Calculated properties

1. amorphous In-Ga-Zn oxide (In:Ga:Zn = 2:3:1), O atom (neighbours Ga at 1.88 Å (which has 4 O), Zn at 2.12 Å (4 O), In at 2.19 Å (5 O), In at 2.25 Å (4 O); 3.18 Å from the defect) at an O vacancy (charge +1; the missing O was bonded to 2 In and 1 Ga; nearest metals In at 2.3 Å, In at 2.4 Å, Ga at 2.9 Å, In at 3.0 Å and Zn at 3.4 Å): HSE06 on r2SCAN geometries (remark: not checked against measurements; a learned potential made the glass; it may ionize in a larger cell; this form is never the stable one in HSE06) ¹⁷O isotropic hyperfine coupling constant -112 MHz, ¹⁷O hyperfine tensor eigenvalue closest to zero -100 MHz, principal ¹⁷O HFCC (middle in magnitude) -101 MHz, principal value of A(¹⁷O) with the largest magnitude -134 MHz
2. a-InGaZnO$_{4}$ cooled at a rate of 3 × 10¹² K/s, O atom (neighbours Ga at 1.84 Å (which has 3 O), Zn at 1.93 Å (4 O), In at 2.10 Å (6 O); 3.04 Å from the defect) at an O vacancy (charge +1; the missing O was bonded to 2 Ga and 1 Zn; nearest metals Ga at 1.6 Å, Zn at 1.7 Å, Ga at 2.1 Å, Zn at 3.6 Å and Zn at 3.6 Å): HSE06 on r2SCAN geometries (remark: not checked against measurements; a learned potential made the glass; this form is never the stable one in HSE06) ¹⁷O isotropic hyperfine coupling constant -39.8 MHz, ¹⁷O hyperfine tensor eigenvalue closest to zero -28.6 MHz, principal ¹⁷O HFCC (middle in magnitude) -29.1 MHz, principal value of A(¹⁷O) with the largest magnitude -61.7 MHz
3. amorphous ternary oxide containing indium and zinc in a mole ratio of 1 to 2, O atom (neighbours Zn at 2.07 Å (which has 4 O), In at 2.08 Å (5 O), In at 2.11 Å (6 O), Zn at 2.21 Å (5 O); 2.52 Å from the defect) at interstitial H (charge 0; as H on metal; nearest metals Zn at 1.7 Å, Zn at 1.8 Å, Zn at 2.9 Å, In at 3.1 Å and Zn at 3.2 Å): LAK on r2SCAN geometries (remark: a learned potential made the glass; this form is never the stable one in HSE06) ¹⁷O isotropic hyperfine coupling constant -40.1 MHz, ¹⁷O hyperfine tensor eigenvalue closest to zero -24.4 MHz, principal ¹⁷O HFCC (middle in magnitude) -24.6 MHz, principal value of A(¹⁷O) with the largest magnitude -71.3 MHz
4. amorphous In-Ga-Zn-O (In:Ga:Zn = 5:1:6), O atom (neighbours In at 2.23 Å (which has 6 O), In at 2.36 Å (6 O), Zn at 2.38 Å (5 O), In at 2.39 Å (4 O), In at 2.40 Å (6 O); 2.5 Å from the defect) at an O vacancy (charge +1; the missing O was bonded to 2 In and 2 Zn; nearest metals In at 1.7 Å, In at 2.1 Å, Zn at 2.4 Å, Zn at 2.7 Å and Zn at 2.9 Å): HSE06 on r2SCAN geometries (remark: not checked against measurements; a learned potential made the glass; it may ionize in a larger cell; this form is never the stable one in HSE06) ¹⁷O isotropic hyperfine coupling constant -46.9 MHz, ¹⁷O hyperfine tensor eigenvalue closest to zero -34.6 MHz, principal ¹⁷O HFCC (middle in magnitude) -34.9 MHz, principal value of A(¹⁷O) with the largest magnitude -71.0 MHz
5. amorphous In-Ga-Zn-O (In:Ga:Zn = 1:3:6), O atom (neighbours Ga at 1.88 Å (which has 3 O), Zn at 2.07 Å (4 O), Zn at 2.08 Å (4 O), In at 2.20 Å (5 O); 2.66 Å from the defect) at an O vacancy (charge +1; the missing O was bonded to 1 In, 1 Ga and 2 Zn; nearest metals Ga at 1.8 Å, In at 2.0 Å, Zn at 2.1 Å, Zn at 2.1 Å and Zn at 3.5 Å): HSE06 on r2SCAN geometries (remark: not checked against measurements; a learned potential made the glass; this form is never the stable one in HSE06) ¹⁷O isotropic hyperfine coupling constant -76.6 MHz, ¹⁷O hyperfine tensor eigenvalue closest to zero -64.6 MHz, principal ¹⁷O HFCC (middle in magnitude) -65.2 MHz, principal value of A(¹⁷O) with the largest magnitude -99.8 MHz
6. amorphous In-Ga-Zn-O (In:Ga:Zn = 1:1:4), O atom (neighbours Ga at 1.94 Å (which has 3 O), Zn at 1.98 Å (4 O), Ga at 2.08 Å (5 O), In at 2.22 Å (5 O); 2.76 Å from the defect) at an O vacancy (charge +1; the missing O was bonded to 1 Ga and 3 Zn; nearest metals Ga at 1.7 Å, Zn at 1.7 Å, Zn at 2.2 Å, Zn at 2.6 Å and Zn at 2.9 Å): HSE06 on r2SCAN geometries (remark: not checked against measurements; a learned potential made the glass; this form is never the stable one in HSE06) ¹⁷O isotropic hyperfine coupling constant -25.0 MHz, ¹⁷O hyperfine tensor eigenvalue closest to zero -15.0 MHz, principal ¹⁷O HFCC (middle in magnitude) -15.2 MHz, principal value of A(¹⁷O) with the largest magnitude -44.6 MHz
7. amorphous In-Ga oxide (In:Ga = 3:1), O atom (neighbours In at 2.02 Å (which has 4 O), In at 2.10 Å (6 O), In at 2.12 Å (4 O); 3.11 Å from the defect) at an O vacancy (charge +1; the missing O was bonded to 3 In and 1 Ga; nearest metals In at 2.1 Å, In at 2.1 Å, Ga at 2.4 Å, In at 2.6 Å and In at 3.6 Å): HSE06 on r2SCAN geometries (remark: not checked against measurements; a learned potential made the glass; it may ionize in a larger cell; this form is never the stable one in HSE06) ¹⁷O isotropic hyperfine coupling constant -45.8 MHz, ¹⁷O hyperfine tensor eigenvalue closest to zero -38.9 MHz, principal ¹⁷O HFCC (middle in magnitude) -39.0 MHz, principal value of A(¹⁷O) with the largest magnitude -59.5 MHz
8. amorphous ternary oxide containing gallium and zinc in a mole ratio of 1 to 1, O atom (neighbours Ga at 1.81 Å (which has 3 O), Zn at 1.88 Å (4 O), Zn at 1.93 Å (5 O); 2.7 Å from the defect) at an O vacancy holding one H (charge 0; as H on metal; the missing O was bonded to 2 Ga and 1 Zn; nearest metals Zn at 1.8 Å, Ga at 1.9 Å, Zn at 2.5 Å, Ga at 2.8 Å and Ga at 3.3 Å): LAK on r2SCAN geometries (remark: not checked against measurements; a learned potential made the glass; this form is never the stable one in HSE06) ¹⁷O isotropic hyperfine coupling constant -49.9 MHz, ¹⁷O hyperfine tensor eigenvalue closest to zero -38.9 MHz, principal ¹⁷O HFCC (middle in magnitude) -39.2 MHz, principal value of A(¹⁷O) with the largest magnitude -71.5 MHz
9. amorphous ternary oxide containing indium and gallium in a mole ratio of 1 to 1, O atom (neighbours Ga at 1.80 Å (which has 4 O), Ga at 2.08 Å (5 O), In at 2.14 Å (4 O); 3.62 Å from the defect) at an O vacancy holding one H (charge 0; as H on metal; the missing O was bonded to 2 In and 1 Ga; nearest metals Ga at 1.8 Å, In at 2.3 Å, In at 2.6 Å, In at 3.7 Å and In at 3.7 Å): HSE06 on r2SCAN geometries (remark: not checked against measurements; a learned potential made the glass; it may ionize in a larger cell; this form is never the stable one in HSE06) ¹⁷O isotropic hyperfine coupling constant -99.0 MHz, ¹⁷O hyperfine tensor eigenvalue closest to zero -84.0 MHz, principal ¹⁷O HFCC (middle in magnitude) -84.0 MHz, principal value of A(¹⁷O) with the largest magnitude -128 MHz
10. amorphous In-Ga-Zn oxide (In:Ga:Zn = 2:1:2), O atom (neighbours Ga at 1.90 Å (which has 3 O), In at 2.19 Å (6 O), In at 2.20 Å (6 O), Zn at 2.42 Å (6 O); 3.03 Å from the defect) at an O vacancy (charge +1; the missing O was bonded to 3 In and 1 Ga; nearest metals Ga at 1.8 Å, In at 2.4 Å, In at 2.4 Å, In at 2.5 Å and Ga at 3.6 Å): DFT-r2SCAN (remark: not checked against measurements; a learned potential made the glass; this form is never the stable one in HSE06) ¹⁷O isotropic hyperfine coupling constant -34.7 MHz, ¹⁷O hyperfine tensor eigenvalue closest to zero -24.9 MHz, principal ¹⁷O HFCC (middle in magnitude) -25.1 MHz, principal value of A(¹⁷O) with the largest magnitude -54.3 MHz
11. amorphous In-Ga-Zn oxide (In:Ga:Zn = 4:1:1), O atom (neighbours Ga at 1.85 Å (which has 4 O), Zn at 1.97 Å (4 O), Zn at 2.05 Å (4 O), Zn at 2.24 Å (4 O); H at 1.86 Å; 1.87 Å from the defect) at interstitial H (charge 0; as H on metal; nearest metals Zn at 1.8 Å, Zn at 2.3 Å, Zn at 2.3 Å, Ga at 2.3 Å and Ga at 2.5 Å): DFT-r2SCAN (remark: a learned potential made the glass; the structure isn't a minimum in HSE06; this form is never the stable one in HSE06) ¹⁷O isotropic hyperfine coupling constant -74.0 MHz, ¹⁷O hyperfine tensor eigenvalue closest to zero -42.0 MHz, principal ¹⁷O HFCC (middle in magnitude) -42.0 MHz, principal value of A(¹⁷O) with the largest magnitude -139 MHz
12. amorphous ternary oxide containing indium and gallium in a mole ratio of 1 to 2, O atom (neighbours Ga at 1.91 Å (which has 4 O), Ga at 1.91 Å (4 O), Ga at 1.94 Å (5 O); 2.4 Å from the defect) at an O vacancy holding two H (charge +1; as two H on metals; the missing O was bonded to 1 In and 2 Ga; nearest metals Ga at 1.8 Å, In at 2.4 Å, In at 3.1 Å, Ga at 3.3 Å and Ga at 3.4 Å): HSE06 on r2SCAN geometries (remark: a learned potential made the glass; this form is never the stable one in HSE06) ¹⁷O isotropic hyperfine coupling constant -25.3 MHz, ¹⁷O hyperfine tensor eigenvalue closest to zero -19.5 MHz, principal ¹⁷O HFCC (middle in magnitude) -19.7 MHz, principal value of A(¹⁷O) with the largest magnitude -36.6 MHz